* FeThBr in P-3m1: r2SCAN+rVV10 magnetisation 0.15 T, spin polarisation at Fermi level 4 %
* Sr2AlPaO6 in P21/c: DFT-r2SCAN electrons per atom (filled shells, Al 3p) 0.7, band centre from the valence band top (filled shells, Al 3p) -3.21 eV, electrons per atom (filled shells, Pa 6d) 1.8, band centre from the valence band top (filled shells, Pa 6d) -2.76 eV, electrons per atom (filled shells, Pa 5f) 1.6, band centre from the valence band top (filled shells, Pa 5f) -1.54 eV
* CaAg2Ga4 in C2/m: DFT-r2SCAN wavelength (dip in reflectance) 510 nm, reflectance (dip in reflectance) 65 %
* intermetallic Pu2RhCu3 in R-3m: DFT-r2SCAN nearest neighbours (Cu–Cu) 2.55 Å, nearest neighbours (Rh–Cu) 2.67 Å, nearest neighbours (Pu–Rh) 2.99 Å
* Tl2Pt5S6 (thallium platinum sulfide) in P21/c: DFT-r2SCAN electron mass (at 7° from a) 0.55 m_e, electron mass (along b) 0.83 m_e, electron mass (at 7° from the normal to the ab plane) 2.8 m_e
* Y3Al2Sn2 in Immm: DFT-r2SCAN electrons per atom (filled shells, Y 4d) 2.1, band centre from the Fermi level (filled shells, Y 4d) -1.70 eV, electrons per atom (filled shells, Al 3p) 2.3, band centre from the Fermi level (filled shells, Al 3p) -2.85 eV, electrons per atom (filled shells, Sn 5s) 1.2, band centre from the Fermi level (filled shells, Sn 5s) -7.92 eV
* intermetallic Y5Sn in Cmmm: DFT-r2SCAN elastic constant (C44) 35.1 GPa, elastic constant (C55) 35.6 GPa, elastic constant (C66) 39.8 GPa
* Pd2Cu5Si (palladium copper silicide) in Pbam: DFT-r2SCAN unscreened plasma energy of free electrons 5.10 eV, least unscreened plasma energy over polarisations 4.57 eV, lowest plasmon 16.04 eV, plasmonic quality −ε1/ε2 at 633 nm 0.75, sunlight absorbed by an opaque piece 30 %, daylight through a 10 nm film 33 %
* BaCe2MnS5 (barium cerium manganese sulfide) in I4/mcm: r2SCAN shifted to the HSE06 gap refractive index at 589 nm (across c) 2.62, refractive index at 589 nm (along c) 2.53
* ZnH4C4O4 in C2: DFT-r2SCAN distance to the next valence band 0.02 eV
* SrIrSi3 in I4mm: DFT-r2SCAN states at Fermi level with spin-orbit coupling 0.36 per eV per atom
* C20H40CoN4O12 in P-1: r2SCAN+rVV10 shifted to the HSE06 gap refractive index at long wavelengths 1.59, electronic permittivity 2.53, refractive index at 589 nm 1.61, birefringence at long wavelengths 0.144, birefringence at 589 nm 0.161, Abbe number 37
* intermetallic CaAgAl6 in P4/mmm: DFT-r2SCAN mean interband ε2 from 800 to 2500 nm 31
* Ba2(OH)2BrCl in P3m1: DFT-r2SCAN volume 23 Å³/atom
* formic acid (CH2O2): r2SCAN+rVV10 shifted to the HSE06 gap refractive index at 589 nm (along a) 1.66, refractive index at 589 nm (along b) 1.44, refractive index at 589 nm (along c) 1.51
* K5TeO6 in C2/m: DFT-r2SCAN mean Bader basin volume (K) 20.0 Å³, mean Bader basin volume (Te) 8.8 Å³, mean Bader basin volume (O) 16.7 Å³
* MgFeRhO4 (magnesium iron rhodium oxide) in P4122: r2SCAN+U electron mass (in the ab plane) 4.0 m_e, electron mass (along c) 3.8 m_e
* K4ZrS4 in P-1: r2SCAN + spin-orbit coupling r2SCAN gap with the coupling 3.62 eV
* RbMnO2 in P-1: r2SCAN+U electrons per atom (filled shells, Rb 4p) 5.9, band centre from the valence band top (filled shells, Rb 4p) -10.29 eV, electrons per atom (filled shells, Mn 3d) 5.0, band centre from the valence band top (filled shells, Mn 3d) -3.01 eV, electrons per atom (filled shells, O 2p) 5.1, band centre from the valence band top (filled shells, O 2p) -2.39 eV
* intermetallic WCo2Rh in Cmcm: DFT-r2SCAN log moment slope with log volume 2.08, hydrostatic bulk modulus 262 GPa
* Ca2LaCu9 in R-3m: DFT-r2SCAN mean Bader charge (Ca) 1.30 e, mean Bader charge (La) 1.44 e, mean Bader charge (Cu) -0.45 e
* intermetallic Sc3Mg4Au4 in Immm: DFT-r2SCAN bulk modulus 82 GPa
* intermetallic La2YBi3 in Immm: r2SCAN+rVV10 (remark: metallic, and in good metals electrons carry most of the heat) bulk over shear modulus 1.72, longitudinal sound speed 3.51 km/s, transverse sound speed 2.01 km/s, mean sound speed 2.23 km/s, Debye temperature 204 K, minimum lattice thermal conductivity 0.39 W/(m K)
* intermetallic Fe4Pt5Zn in P4/mmm: DFT-r2SCAN field gradient Vzz (Zn) -2.16 ×10²¹ V/m², field gradient's asymmetry (Zn) 0.00, quadrupole coupling size (Zn) 6.36 MHz, highest NQR line (Zn) 1.91 MHz